[HSE06 on r2SCAN+rVV10 geometries] N-doped antipolar Pbca ZrO2 (3.12% of anion sites) with charge-compensating vacancies on 1.56% of the O sites, constrained to polar-phase (001) (ε_biaxial = 0%), own most stable orientation, Zr32O61N2 per cell (remark: not checked against measurements): E_HOMO − E_HOMO(polar Pca2_1 film), anion-aligned = 0.05 eV, conduction-band-minimum shift from the polar Pca21 film's value, anion-aligned = -0.05 eV
[HSE06 on r2SCAN+rVV10 geometries] polar orthorhombic (Pca21) Hf0.5Zr0.5O2, coherent with the (101) plane of the polar phase at +3% biaxial strain, in its own most stable orientation, one SQS supercell (Hf16Zr16O64) (remark: not checked against measurements): E_HOMO − E_HOMO(polar Pca2_1 film), anion-aligned = 0.00 eV, conduction-band-minimum shift from the polar Pca21 film's value, anion-aligned = 0.00 eV
[HSE06 on r2SCAN+rVV10 geometries] P21/c monoclinic phase of HfO2 with Al dopants on 6.25% of cation sites and Nb co-dopants on 6.25%, coherent with the (001) plane of the polar phase at 0% biaxial strain, in its own most stable orientation, one SQS supercell (Hf28Al2Nb2O64) (remark: not checked against measurements): E_HOMO − E_HOMO(polar Pca2_1 film), anion-aligned = -0.04 eV, conduction-band-minimum shift from the polar Pca21 film's value, anion-aligned = -0.06 eV
[HSE06 on r2SCAN+rVV10 geometries] gallium-doped tetragonal ZrO2 (space group P42/nmc) with Ga on 6.25% of its cation sites and compensating vacancies on 1.56% of its O sites, coherent with the (001) plane of the polar phase at 0% biaxial strain, in its own most stable orientation, one SQS supercell (Zr30Ga2O63) (remark: not checked against measurements): E_HOMO − E_HOMO(polar Pca2_1 film), anion-aligned = -0.15 eV, conduction-band-minimum shift from the polar Pca21 film's value, anion-aligned = 0.13 eV
[HSE06 on r2SCAN+rVV10 geometries] yttrium-doped o-HfO2 (Pbcn), dopant content 6.25% of cation sites, compensating oxygen-vacancy content 1.56% of oxygen sites, coherent with the (111) plane of the polar phase at +3% biaxial strain, in its own most stable orientation, one SQS supercell (Hf30Y2O63) (remark: not checked against measurements): E_HOMO − E_HOMO(polar Pca2_1 film), anion-aligned = -0.24 eV, conduction-band-minimum shift from the polar Pca21 film's value, anion-aligned = -0.20 eV
[HSE06 on r2SCAN+rVV10 geometries] aluminum-doped tetragonal HfO2 (space group P42/nmc) with Al on 12.5% of its cation sites and compensating vacancies on 3.12% of its O sites, coherent with the (001) plane of the polar phase at 0% biaxial strain, in its own most stable orientation, one SQS supercell (Hf28Al4O62) (remark: not checked against measurements; a more distorted form of the stress-free polar phase is lower; the tetragonal cell is distorted, and is tetragonal only on average): E_HOMO − E_HOMO(polar Pca2_1 film), anion-aligned = -0.03 eV, conduction-band-minimum shift from the polar Pca21 film's value, anion-aligned = 0.39 eV
[HSE06 on r2SCAN+rVV10 geometries] vacancy-compensated La-doped ZrO2 (monoclinic, P21/c) with 6.25% La on cation sites and 1.56% vacancies on O sites, coherent with the (111) plane of the polar phase at -3% biaxial strain, in its own most stable orientation, one SQS supercell (Zr30La2O63) (remark: not checked against measurements): E_HOMO − E_HOMO(polar Pca2_1 film), anion-aligned = -0.06 eV, conduction-band-minimum shift from the polar Pca21 film's value, anion-aligned = -0.26 eV
[HSE06 on r2SCAN+rVV10 geometries] zinc-doped tetragonal ZrO2 (space group P42/nmc) with Zn on 3.12% of its cation sites and compensating vacancies on 1.56% of its O sites, coherent with the (111) plane of the polar phase at +2% biaxial strain, in its own most stable orientation, one SQS supercell (Zr31ZnO63) (remark: not checked against measurements; the tetragonal cell is distorted, and is tetragonal only on average): E_HOMO − E_HOMO(polar Pca2_1 film), anion-aligned = -0.09 eV, conduction-band-minimum shift from the polar Pca21 film's value, anion-aligned = 0.30 eV
[HSE06 on r2SCAN+rVV10 geometries] Ti-alloyed polar Pca2₁ ZrO2 with Ti on 12.5% of cation sites, coherent with the (001) plane of the polar phase at +2% biaxial strain, in its own most stable orientation, one SQS supercell (Zr28Ti4O64) (remark: not checked against measurements): E_HOMO − E_HOMO(polar Pca2_1 film), anion-aligned = 0.01 eV, conduction-band-minimum shift from the polar Pca21 film's value, anion-aligned = -0.01 eV
[HSE06 on r2SCAN+rVV10 geometries] tetragonal (P42/nmc) ZrO2 with Er on 6.25% of the cation sites and compensating vacancies on 1.56% of the O sites, clamped to the polar phase's (001) plane at 0% biaxial strain, in its own lowest orientation, one quasi-random Zr30Er2O63 cell (remark: not checked against measurements; 4f levels left out): E_HOMO − E_HOMO(polar Pca2_1 film), anion-aligned = -0.12 eV, conduction-band-minimum shift from the polar Pca21 film's value, anion-aligned = 0.63 eV
[HSE06 on r2SCAN+rVV10 geometries] polar Pca2₁ Hf0.5Zr0.5O2 containing Er on 6.25% of cation sites together with compensating O-site vacancies on 1.56% of O sites, coherent with the (001) plane of the polar phase at +2% biaxial strain, in its own most stable orientation, one SQS supercell (Hf15Zr15Er2O63) (remark: not checked against measurements; 4f levels left out): E_HOMO − E_HOMO(polar Pca2_1 film), anion-aligned = -0.02 eV, conduction-band-minimum shift from the polar Pca21 film's value, anion-aligned = 0.05 eV
[HSE06 on r2SCAN+rVV10 geometries] vacancy-compensated Be-doped Hf0.5Zr0.5O2 (monoclinic, P21/c) with 3.12% Be on cation sites and 1.56% vacancies on O sites, coherent with the (111) plane of the polar phase at +2% biaxial strain, in its own most stable orientation, one SQS supercell (Zr16Hf15BeO63) (remark: not checked against measurements): E_HOMO − E_HOMO(polar Pca2_1 film), anion-aligned = -0.11 eV, conduction-band-minimum shift from the polar Pca21 film's value, anion-aligned = -0.35 eV
[HSE06 on r2SCAN+rVV10 geometries] magnesium-doped Hf0.5Zr0.5O2, antipolar orthorhombic phase (Pbca), 6.25% of cation sites doped, 3.12% of oxygen sites vacant as compensation, coherent with the (001) plane of the polar phase at +2% biaxial strain, in its own most stable orientation, one SQS supercell (Hf15Zr15Mg2O62) (remark: not checked against measurements): E_HOMO − E_HOMO(polar Pca2_1 film), anion-aligned = 0.02 eV, conduction-band-minimum shift from the polar Pca21 film's value, anion-aligned = -0.14 eV
[HSE06 on r2SCAN+rVV10 geometries] indium-doped ZrO2, antipolar orthorhombic phase (Pbca), 6.25% of cation sites doped, 1.56% of oxygen sites vacant as compensation, coherent with the (001) plane of the polar phase at 0% biaxial strain, in its own most stable orientation, one SQS supercell (Zr30In2O63) (remark: not checked against measurements): E_HOMO − E_HOMO(polar Pca2_1 film), anion-aligned = -0.12 eV, conduction-band-minimum shift from the polar Pca21 film's value, anion-aligned = -0.13 eV
[HSE06 on r2SCAN+rVV10 geometries] barium-doped HfO2, antipolar orthorhombic phase (Pbca), 6.25% of cation sites doped, 3.12% of oxygen sites vacant as compensation, coherent with the (001) plane of the polar phase at -2% biaxial strain, in its own most stable orientation, one SQS supercell (Hf30Ba2O62) (remark: not checked against measurements): E_HOMO − E_HOMO(polar Pca2_1 film), anion-aligned = -0.20 eV, conduction-band-minimum shift from the polar Pca21 film's value, anion-aligned = 0.03 eV
[HSE06 on r2SCAN+rVV10 geometries] Sn-alloyed polar Pca2₁ HfO2 with Sn on 6.25% of cation sites, coherent with the (111) plane of the polar phase at -2% biaxial strain, in its own most stable orientation, one SQS supercell (Hf30Sn2O64) (remark: not checked against measurements): E_HOMO − E_HOMO(polar Pca2_1 film), anion-aligned = 0.00 eV, conduction-band-minimum shift from the polar Pca21 film's value, anion-aligned = 0.00 eV